DFT results

Within HSE06, the (101) face of tetragonal Fe3Co2 (space group P4/mmm) (11.0 Å thick layer) is found to have a magnetic moment per atom of 2.56 μB/atom.